Calculated properties

## layered NbLiO$_2$, substitutional cobalt impurity at the niobium site (CoNb), 25% Co substitution
AM05 results
remark: doubtful: the moment doesn't fit the electron count, so bands are partly filled on this k-mesh
net spin magnetisation per cell: 3.728 Bohr magnetons
max. atomic spin moment m$_s$: 2.752 Bohr magnetons

## GeSe2 (I-42d), Pt substituting for Ge, 1 in 16
PBEsol results
net spin magnetisation per cell: 2 Bohr magnetons
max. atomic spin moment m$_s$: 0.406 Bohr magnetons

## rhombohedral Ni$_2$FeRhO$_6$ (R3), neutral nickel vacancy (VNi) (site 1 of 2), 40-atom supercell
r2SCAN results
net spin magnetisation per cell: 24 Bohr magnetons
max. atomic spin moment m$_s$: 3.728 Bohr magnetons

## orthorhombic MoSnIn$_2$O$_8$ (Cmmm), neutral tin-on-indium antisite (SnIn), 24-atom supercell
LDA results
remark: doubtful
net spin magnetisation per cell: 0.000 Bohr magnetons
max. atomic spin moment m$_s$: 0.001 Bohr magnetons

## rhombohedral Cu$_3$Fr$_3$As$_2$ (R-3m), substitutional carbon impurity at the arsenic site (CAs), site fraction 1/8
PBEsol results
net spin magnetisation per cell: 1 Bohr magnetons
max. atomic spin moment m$_s$: 0.200 Bohr magnetons

## orthorhombic perovskite GaYO$_3$, substitutional cadmium impurity at the yttrium site (CdY), site fraction 1/8
r2SCAN results
net spin magnetisation per cell: 1 Bohr magnetons
max. atomic spin moment m$_s$: 0.273 Bohr magnetons

## monoclinic MnScLi$_2$Se$_4$ (P2/m), neutral scandium vacancy (VSc), 32-atom supercell
HSE12s results
net spin magnetisation per cell: 13 Bohr magnetons
max. atomic spin moment m$_s$: 4.298 Bohr magnetons

## monazite-type CaSeO4 (P21/c), neutral Ca vacancy, 24-atom cell
r2SCAN results
net spin magnetisation per cell: 2 Bohr magnetons
max. atomic spin moment m$_s$: 0.606 Bohr magnetons